Computed values

At the r2SCAN meta-GGA level, Ni₂Si on a Si(110) substrate, with Ca segregation shows a specific interfacial energy of 0.83 J m⁻².
At the r2SCAN+rVV10 with HSE06 band edges level, SrTiO₃(100) (Pm3̄m) with a HoAs(100) (Fm3̄m) overlayer (remark: this method failed a lab check: a barrier's change between two metals on one substrate; 4f levels left out) shows an E_c − E_F at the interface of 0.27 eV and an E_F − E_v at the interface of 3.07 eV.
According to HSE06 + SOC, the Zn₀.₈₁₂₅Mg₀.₁₈₇₅S₀.₁₈₇₅Te₀.₈₁₂₅–ZnTe heterointerface on ZnTe(110) has a barrier height for electrons going from Zn₀.₈₁₂₅Mg₀.₁₈₇₅S₀.₁₈₇₅Te₀.₈₁₂₅ to ZnTe of 0.483 eV, a barrier height for holes going from Zn₀.₈₁₂₅Mg₀.₁₈₇₅S₀.₁₈₇₅Te₀.₈₁₂₅ to ZnTe of -0.249 eV, a theoretical band gap of Zn₀.₈₁₂₅Mg₀.₁₈₇₅S₀.₁₈₇₅Te₀.₈₁₂₅ of 1.755 eV and a theoretical band gap of ZnTe of 1.989 eV.
At the r2SCAN+rVV10 with HSE06 band edges level, Cu₂CdGeTe₄(001) (I4̄2m) with a HfGe₂(010) (Cmcm) overlayer (remark: this method failed a lab check: a barrier's change between two metals on one substrate) shows an E_c − E_F at the interface of 0.35 eV and an E_F − E_v at the interface of 0.18 eV.
According to r2SCAN+rVV10, Rh(111) on ScPO4(100) (zircon structure) has a film–substrate separation of 2.05 Å.
According to HSE06 + SOC, the AlGaN (Al fraction 0.125)–AlN heterointerface on AlN(0001) (remark: this method failed a lab check: barrier for holes) has a barrier height for holes going from Al₀.₁₂₅Ga₀.₈₇₅N to AlN of 0.778 eV.
At the r2SCAN+rVV10 with HSE06 band edges level, GaAs(110) (F4̄3m)/Ca₂V₂O₇(001) (P1̄) shows a barrier height for holes going from GaAs to Ca₂V₂O₇ of 3.56 eV and a barrier height for electrons going from Ca₂V₂O₇ to GaAs of 0.36 eV.
At the r2SCAN+rVV10 level, CdO(100) (Fm3̄m) on MgF₂(100) (P4₂/mnm) shows a work of separation W_sep of 0.39 J m⁻², a shortest nearest-neighbour distance across the interface of 2.15 Å and an interface dipole barrier of -1.60 eV.
According to r2SCAN+rVV10 with HSE06 band edges, Ag₂ZnSnS₄(001) (I4̄2m)/Bi₂Se₃O₁₀(100) (C2/c) has a barrier height for holes going from Ag₂ZnSnS₄ to Bi₂Se₃O₁₀ of 3.05 eV.
At the HSE06 + SOC level, the SiSn (Sn fraction 0.09375)–Ge heterointerface on Si₀.₇₅Ge₀.₂₅(001) shows a barrier height for electrons going from Si₀.₉₀₆₂₅Sn₀.₀₉₃₇₅ to Ge of 0.427 eV, a barrier height for holes going from Si₀.₉₀₆₂₅Sn₀.₀₉₃₇₅ to Ge of -0.661 eV, a theoretical band gap of Si₀.₉₀₆₂₅Sn₀.₀₉₃₇₅ of 0.818 eV and a theoretical band gap of Ge of 0.583 eV.
At the r2SCAN+rVV10 level, Pnma PtSi(101) on I41/amd HfSiO4(101) (remark: this method failed a lab check: work of separation) shows a work of separation W_sep of 1.18 J m⁻².
According to r2SCAN meta-GGA, Y3Si5 on In2AsP(110) has a specific interfacial energy of -0.17 J m⁻².
According to r2SCAN+rVV10, P63/mcm Ti5Si3(10-10) on F-43m AlSb(110) (remark: this method failed a lab check: work of separation) has a work of separation W_sep of 2.20 J m⁻².
According to HSE06 hybrid DFT, Fe as an interstitial at the interface of β-Si3N4 on Si(111) (1.95×10¹⁴ per cm²) (remark: another sort of site lies lower; an idealized interface; this method failed its lab check) has a segregation energy relative to bulk silicon of -0.45 eV and an electron potential energy step due to the dopant, Si₃N₄ side minus Si side of 0.28 eV.
According to r2SCAN+rVV10, Zn(0001) on RuB₂(110) has a work of separation W_sep of 1.99 J m⁻², a work of adhesion (lesser of the work of separation and twice the metal surface energy) of 1.15 J m⁻², an equilibrium wetting angle θ_eq of 0 deg and a film–substrate separation of 1.89 Å.
At the r2SCAN+rVV10 level, AuSn₄(001) (Ccce) on MgCu₂(100) (Fd3̄m) shows a work of separation W_sep of 2.08 J m⁻², a shortest nearest-neighbour distance across the interface of 2.57 Å and a contact potential difference Φ(AuSn₄) − Φ(MgCu₂) of -0.02 eV.
According to HSE06 hybrid DFT, CuInS₂(110) (I4̄2d)/CuAlSe₂(110) (I4̄2d), lattice match 2 has a barrier height for holes going from CuInS₂ to CuAlSe₂ of -0.06 eV.
At the r2SCAN+rVV10 with HSE06 band edges level, SrAgP(0001) (P6₃/mmc) with a Ti₂AlN(0001) (P6₃/mmc) overlayer (remark: this method failed a lab check: a barrier's change between two metals on one substrate) shows an E_c − E_F at the interface of 0.63 eV and an E_F − E_v at the interface of 0.31 eV.
According to r2SCAN+rVV10 with HSE06 band edges, a MgPSe₃/GaTe van der Waals heterostructure (remark: this method failed a lab check: barrier for holes) has a barrier height for holes going from GaTe to MgPSe₃ of 0.989 eV.
At the r2SCAN+rVV10 with HSE06 band edges level, PdSe₂(001) (Pbca)/LaYO₃(100) (Pnma) shows a barrier height for holes going from PdSe₂ to LaYO₃ of 2.08 eV.
According to r2SCAN with hybrid band edges, the Si₀.₇P₀.₃O₂.₁₅/GaN heterojunction (remark: a learned potential made the glass) has a valence band offset (VBO, barrier for holes) of 1.831 eV.
According to r2SCAN meta-GGA, YZn12 on AlGaN2(10-10) has a specific interfacial energy of 1.23 J m⁻².
According to r2SCAN+rVV10, R-3m LiRhO2(0001) on Fm-3m HfO2(111) has a work of separation W_sep of 0.64 J m⁻², a shortest nearest-neighbour distance across the interface of 1.98 Å and an interface dipole barrier of -0.32 eV.
According to r2SCAN meta-GGA, crystalline Zr₃ScN₄ in contact with Al₂O₃, interfacial oxygen 7 nm⁻² (remark: a learned potential made the glass) has a Φ_m,vac (separated metal slab) of 4.895 eV.